{"compound": "a-In–Ga–Zn–O with cation ratio In:Ga:Zn = 2:2:1", "system": "O atom (neighbours Ga at 1.97 Å (which has 5 O), In at 2.17 Å (5 O), In at 2.32 Å (5 O), In at 2.33 Å (5 O)), pristine, quenched model 6", "method": "HSE06 ΔSCF on r2SCAN geometries", "remark": "not checked against measurements; a learned potential made the glass", "oxygen 1s core-level binding energy minus its mean value in the film without defects [eV]": -0.02}
{"compound": "amorphous HfO2 on amorphous In3GaZn2O8", "system": "O atom (bonded to 1 Ga at 1.91 Å, 1 In at 2.16 Å and 1 Hf at 2.27 Å; 2.9 Å from the defect's centre; 2.1 Å into the amorphous In3GaZn2O8 from the interface) at N on O's site with added H (charge 0; 2.4 Å into the amorphous In3GaZn2O8 from the interface) in a stack", "method": "HSE06 ΔSCF", "remark": "atoms' shifts narrowly missed their lab check; one small model of the interface; a lower structure may be missing", "O 1s BE shift vs. the same atom without the defect [eV]": 0.03}
{"compound": "amorphous GaZnO_x (Ga/Zn = 5/1)", "system": "O atom (neighbours Ga at 1.79 Å (which has 4 O), Ga at 1.81 Å (5 O); 2.86 Å from the defect) at an O vacancy holding one H (charge -1; as H on metal; the missing O was bonded to 3 Ga; nearest metals Ga at 1.5 Å, Ga at 1.7 Å, Ga at 2.1 Å, Ga at 3.2 Å and Ga at 3.4 Å)", "method": "LAK ΔSCF on r2SCAN geometries", "remark": "not checked against measurements; a learned potential made the glass; metals trap two of the electrons, and in HSE06 such forms are almost never as stable as charge +1; without the cell's charged background, about 0.2 eV higher per unit of positive charge", "oxygen 1s core-level binding energy minus its mean value in the film without defects [eV]": -1.08}
{"compound": "monoclinic HfO₂", "space_group": "P2₁/c", "system": "Ti–O complex (Ti_Hf–Oᵢ), charge -2, on the O site with 3 Hf at 2.04 to 2.14 Å, atom: O with 3 Hf at 2.06 to 2.22 Å and 5 O at 2.36 to 2.60 Å, part of the defect", "method": "HSE06 ΔSCF on r2SCAN geometries", "remark": "such values missed their lab check", "O 1s core-level binding energy shift relative to the average over O sites in the perfect crystal [eV]": -1.45}
{"compound": "bare AlN(10-10)", "system": "O atom (bonded to C) of intact adsorbed CO, coverage 1.08 per nm²", "method": "r2SCAN ΔSCF on r2SCAN+rVV10 geometries", "remark": "not checked against measurements; less sure, as electrons probably drifted into a level that the hole pulls down", "ΔE_B(O 1s) relative to C-bonded O in CO gas [eV]": -3.31, "electronic relaxation part of the oxygen 1s XPS shift, referenced to O attached to C in CO vapour [eV]": -3.75}
{"compound": "a-In–Ga–Zn–O with cation ratio In:Ga:Zn = 1:1:4", "system": "O atom (neighbours Zn at 1.97 Å (which has 3 O), Zn at 1.99 Å (4 O), In at 2.12 Å (6 O), Zn at 2.15 Å (4 O); H at 2.24 Å; 2.04 Å from the defect) at an O vacancy holding one H (charge -1; as H on metal; the missing O was bonded to 4 Zn; nearest metals Zn at 1.5 Å, Zn at 1.7 Å, In at 2.1 Å, Zn at 2.7 Å and Zn at 3.3 Å)", "method": "LAK ΔSCF on r2SCAN geometries", "remark": "not checked against measurements; a learned potential made the glass; it may ionize in a larger cell; metals trap two of the electrons, and in HSE06 such forms are almost never as stable as charge +1; without the cell's charged background, about 0.2 eV higher per unit of positive charge", "oxygen 1s core-level binding energy minus its mean value in the film without defects [eV]": -0.90}
{"compound": "amorphous InZnO_x (In/Zn = 5/1)", "system": "random atom, in the absence of defects", "method": "LAK ΔSCF on r2SCAN geometries", "remark": "not checked against measurements; a learned potential made the glass", "shift in O 1s core-electron binding energy (ΔCEBE) from the O average of the film without defects, maximum of 16 sites [eV]": 0.58, "1σ of the O 1s CLS (N = 16 sites) [eV]": 0.37, "site-averaged O 1s CLS in 3-fold indium coordination (6 sites, site BE minus mean O BE in the defect-free film) [eV]": -0.13, "O 1s core-level shift (CLS) from the mean O 1s binding energy of the defect-free film, averaged over the 4 sites with 3 In and 1 Zn nearest neighbours [eV]": 0.05, "site-averaged O 1s CLS in 4-fold indium coordination (5 sites, site BE minus mean O BE in the defect-free film) [eV]": 0.38, "avg. ΔBE(Zn 2p) (4 sites, vs. mean Zn BE of the defect-free film) [eV]": 0.01}
{"compound": "m-phase HfO₂(010) film between TiN(001) contacts", "system": "O atom (bonded to 1 Ti at 2.25 Å and 4 Hf at 2.27 to 2.50 Å; 2.2 Å into the monoclinic HfO2(010) from the electrode's outer plane) in a stack", "method": "LAK ΔSCF on r2SCAN geometries", "remark": "atoms' shifts narrowly missed their lab check; one small model of the interface; the stack has a lower, rebuilt form; the shift's zero is unsure by a few tenths of an eV", "O 1s core-electron binding energy shift (ΔCEBE), zeroed at the mean 3 to 5.5 Å from the metal in the monoclinic HfO₂(010) layer [eV]": 0.07}
{"compound": "(101) surface of α-cristobalite SiO₂ with a single-silanol density of 4.9 nm⁻²", "system": "O atom (in C10H18HfNO; bonded to C and Hf; accepting an H bond from O) of the adsorbed product of the step O-Hf(C5H5)(NMe2)2* + iPrOH → O-Hf(C5H5)(NMe2)(OiPr)* + HNMe2 (earlier: HfCp(NMe2)3 binds at O-H and loses NMe2 as HNMe2), surface coverage 0.61 nm⁻²", "method": "PBEsol ΔSCF on r2SCAN+rVV10 geometries", "remark": "not checked against measurements; the product may have lower forms", "core-level O 1s binding-energy shift (relative to O bonded to H and C in gaseous iPrOH) [eV]": -1.56}
{"compound": "a-In–Ga–Zn–O with cation ratio In:Ga:Zn = 1:1:2", "system": "O atom (neighbours Ga at 1.84 Å (which has 4 O), Zn at 1.91 Å (4 O), In at 2.12 Å (5 O)), pristine, quenched model 3", "method": "r2SCAN ΔSCF", "remark": "not checked against measurements; a learned potential made the glass", "oxygen 1s core-level binding energy minus its mean value in the film without defects [eV]": -0.65}
{"compound": "Al₂O₃ on (0001) GaN", "system": "O atom (bonded to 1 Al at 1.78 Å and 1 Ga at 1.85 Å with an angle of 121°; 0.9 Å into the amorphous Al2O3 from the interface at the Ga face (0001) of GaN) in a stack", "method": "r2SCAN ΔSCF on HSE06 geometries", "remark": "atoms' shifts narrowly missed their lab check; one small model of the interface; the glass has partly ordered", "O 1s core-level shift with respect to the mean binding energy in the a-Al₂O₃ interior [eV]": -1.48}
{"compound": "rock-salt MgO", "system": "O vacancy, charge 0, atom: O with 6 Mg at 2.10 to 2.11 Å, 3.0 Å from the defect", "method": "HSE06 ΔSCF on r2SCAN geometries", "remark": "such values missed their lab check", "change in oxygen 1s binding energy from its perfect-crystal value [eV]": -0.11}
{"compound": "La-doped HfO2/SiO2 on Si(001)", "system": "O atom (bonded to 2 Si at 1.65 to 1.66 Å with an angle of 134°; 3.3 Å from the defect's centre; 1.3 Å into the amorphous SiO2 from the Si/SiO2 interface at the channel's upper face) at a Si dangling bond (backed by three Si) (charge +1; 1.0 Å into the Si from the Si/SiO2 interface at the channel's upper face) in a stack", "method": "HSE06 ΔSCF", "remark": "atoms' shifts narrowly missed their lab check; one small model of the interface", "O 1s XPS chemical shift from the mean line inside the amorphous SiO₂ on the top face of the channel in the defect-free stack [eV]": -0.66}
{"compound": "bixbyite In2O3", "space_group": "Ia-3", "system": "N on O's site next to Si on In's site, charge 0, on the In site with 6 O at 2.13 to 2.23 Å, atom: O with 1 Si at 1.72 Å and 3 In at 2.39 to 2.47 Å, 1.7 Å from the defect", "method": "HSE06 ΔSCF on r2SCAN geometries", "remark": "such values missed their lab check", "change in oxygen 1s binding energy from its perfect-crystal value [eV]": 0.34}
{"compound": "a-Al₂O₃ between two W(110) contacts (6.2 extra O/nm²)", "system": "O atom (bonded to 1 Al at 1.81 Å and 3 W at 2.03 to 2.15 Å; 3.0 Å from the defect's centre; 1.1 Å outside the electrode's outer plane) at Cl on O's site (1.8 Å into the amorphous Al2O3 from the electrode's outer plane) in a stack", "method": "PBEsol ΔSCF on r2SCAN geometries", "remark": "atoms' shifts narrowly missed their lab check; one small model of the interface; the stack has a lower, rebuilt form; includes a wider rearrangement of the stack; atoms move off their sites", "O 1s BE shift vs. the same atom without the defect [eV]": 0.80, "initial-state O 1s binding energy shift relative to the same atom in the defect-free structure [eV]": 0.90, "final-state term of ΔE_B(O 1s) relative to the same atom in the defect-free model [eV]": -0.10}
{"compound": "Si4O5N2 on Si(001)", "system": "O atom (bonded to 2 Si at 1.62 to 1.68 Å with an angle of 124°; 0.2 Å into the Si from the interface) in a stack", "method": "HSE06 ΔSCF", "remark": "atoms' shifts narrowly missed their lab check; one small model of the interface; includes this model's interface dipole", "O 1s core-level shift with respect to the mean binding energy in the a-Si₄O₅N₂ interior [eV]": -1.09}